Simulation summary

Crystal & Space group & Functional & Result \\
\hline
tetragonal Nd2CdSb4 & P-4m2 & r2SCAN+rVV10 & formation enthalpy -0.86 eV per atom \\
beta-tantalum hemihydride & - & DFT (r2SCAN) & elastic shear modulus 73 GPa; Young's modulus E 196 GPa \\